Calculated properties

Task: estimate the PBEsol ΔSCF on r²SCAN+rVV10 geometries result for a surface Ru atom (bonded to 9 Ru, and to Cl of the adsorbate; level with the adsorbate-free surface's top heavy atom; one of 6 alike) beside reacted WCl5 (split into Cl3W (on Ru) and 2 × Cl (on Ru)) on bare Ru(0001) (coverage 0.99 per nm²) (remark: its lab check passed, but had no case like this; other products may be lower).
Answer: core-level Ru 3d5/2 binding energy (from the Fermi level, calibrated to one measured line) 279.71 eV and core-level Ru 3d5/2 binding-energy shift (relative to the substrate's own line) -0.28 eV

Q: What does r²SCAN ΔSCF on r²SCAN+rVV10 geometries give for a surface Ru atom (bonded to 6 Al and 4 Ru, and to Cl of the adsorbate; level with the adsorbate-free surface's top heavy atom; one of 3 alike) beside reacted WOCl4 (split into Cl3OW (on Al and Ru) and Cl (on Al and Ru)) on clean RuAl(110) surface (coverage 1.00 per nm²) (remark: its lab check passed, but had no case like this; its calibration, in a metal, may not carry over; other products may be lower)?
A: The core-level Ru 3d5/2 binding energy (from the Fermi level, calibrated to one measured line) is 278.61 eV.